When the neutral O vacancy (site 2 of 4) in SrNb$_7$O$_9$ (strontium niobium oxide) in P4/mmm (supercell size: 34 atoms, reference: pure elements) is calculated with DFT (PBEsol), the E$_{form}$ is 6.18 eV.
We ran hybrid DFT (HSE06) on the neutral O vacancy in a sheet of SrO$_4$Cl$_2$ (28 atoms/cell) (remark: doubtful) and found that its IP is 6.04 eV.
We ran DFT (PBEsol) on ordered Cd$_{0.4}$Hg$_{0.6}$Se$_{0.4}$Te$_{0.1}$S$_{0.5}$ in Pm and found that its energy relative to the composition-weighted average of Cd$_2$Hg$_3$Se$_2$Te$_3$ and Cd$_2$Hg$_3$Se$_2$S$_3$ in their R3m forms is 16.75 meV/atom.
We ran DFT (PBEsol) on a neutral Nb vacancy (site 4 of 5) in Nb12Pd3In in Pmmm (32-atom cell, from the pure elements) and found that its E$_{form}$ is 2.45 eV.
When a (11$\bar{2}$0) slab of BaNiGa$_2$ intermetallic in R$\bar{3}$m (thickness t = 4.1 Å) is calculated with DFT (PBEsol), the surface energy per unit area is 0.95 J/m^2.
When a (0 1 0) slab of Pb$_3$ZnSTe$_3$ in Amm2 (thickness t = 11.8 Å) is calculated with hybrid DFT (HSE06), the calculated lowest direct bandgap is 1.849 eV.
When a (11$\bar{2}$0) slab of Ra$_2$AsI in R$\bar{3}$m (thickness t = 9.8 Å) is calculated with DFT-LDA, the calculated lowest direct bandgap is 0.714 eV.
When a neutral H interstitial defect in HfPt$_4$Se$_{10}$ (hafnium platinum selenide) in P$\bar{3}$m1 (supercell size: 45 atoms, reference: pure elements) is calculated with HSE06+D3(BJ) (remark: doubtful: it includes the strain energy of another functional's geometry), the E$_{form}$ is 0.99 eV.
We ran DFT (r2SCAN) on Au$_2$Ag$_3$ intermetallic in C2/m (remark: doubtful: the k-mesh, or the interpolation on it, may be too coarse) and found that its DOS within ~0.4 eV of E$_F$ is 0.251 states/eV per atom.
When a neutral Cu-on-Au antisite (site 5 of 5) in Au$_{12}$Cu$_3$Zn intermetallic in P4/mmm (supercell size: 32 atoms, reference: pure elements) is calculated with AM05 (remark: doubtful: it includes the strain energy of another functional's geometry), the E$_{form}$ is 0.19 eV.
When Ni$_2$CuTe$_4$S$_2$ in Cm is calculated with r2SCAN+D3(BJ), the volume per atom is 20.0 Å³ per atom.
We ran DFT (PBEsol) on BaLaF5 in P4/mmm and found that its calculated band gap E$_g$ is 5.75 eV.
When a (1 0 0) slab of Rb$_2$PdH$_4$ (rubidium palladium hydride) in P4$_2$/mnm (thickness t = 8.7 Å) is calculated with r2SCAN+D3(BJ), the IP is 4.54 eV.
When In$_2$GaAl$_2$BAs$_6$ in Cm is calculated with SOGGA11, the energy relative to the composition-weighted average of Ga$_3$Al$_2$BAs$_6$ and In$_3$Al$_2$BAs$_6$ in their Cm forms is -16.92 meV/atom.
We ran DFT (r2SCAN) on Nb replacing Cu in Ba$_2$CuO$_3$ (barium copper oxide) in Immm (site fraction 1/5) and found that its DOS within ~0.4 eV of E$_F$ is 0.157 states/eV per atom.
We ran r2SCAN+SOC on a (1 0 0) slab of La$_4$Ag$_3$Sn intermetallic in I4/mmm (thickness t = 13.5 Å) (remark: doubtful: it includes the strain energy of another functional's geometry) and found that its surface energy per unit area is 0.80 J/m^2.
We ran hybrid DFT (HSE06) on MnAuGa$_2$ intermetallic in Pmma and found that its DOS within ~0.4 eV of E$_F$ is 0.305 states/eV per atom, its DOS spin polarization near E$_F$ is -19.35 % and its maximum site-projected spin moment is 3.738 μB.
When Hg replacing In in ordered In$_{0.5}$Ga$_{0.5}$P in R$\bar{3}$m (site fraction 1/8) is calculated with DFT (r2SCAN), the ΔE$_{sub}$ is 0.87 eV.
We ran optB86b-vdW on Pt$_7$Cu intermetallic in Fm$\bar{3}$m and found that its DOS within ~0.4 eV of E$_F$ is 1.194 states/eV per atom.
We ran HISS on a (0 1 0) slab of SrSbS$_2$I in P2$_1$/m (thickness t = 13.1 Å) and found that its IP is 5.71 eV.
When the (10-10) surface of Rb2AgCoCl6 in P-3m1 (11.8 Å film) is calculated with DFT (r2SCAN), the surface energy per unit area is 0.13 J/m^2.
When a (11$\bar{2}$0) slab of MgSc$_2$Au$_4$In intermetallic in R$\bar{3}$m (thickness t = 9.4 Å) is calculated with DFT (PBEsol), the DOS within ~0.2 eV of E$_F$ is 0.626 states/eV per atom.
When TiTaB3 in Cmcm is calculated with DFT (r2SCAN), the DOS within ~0.4 eV of E$_F$ is 0.172 states/eV per atom.
We ran DFT (r2SCAN) on LaSi (lanthanum silicide) in Cmcm and found that its DOS within ~0.4 eV of E$_F$ is 0.647 states/eV per atom, its G$_{VRH}$ is 45.98 GPa, its Young's modulus (Voigt–Reuss–Hill average) is 112.4 GPa, its Poisson's ratio from the Hill-averaged bulk and shear moduli is 0.222, its v$_L$ (polycrystal) is 4.893 km s⁻¹ and its transverse sound velocity v$_t$ of the polycrystalline aggregate is 2.924 km s⁻¹.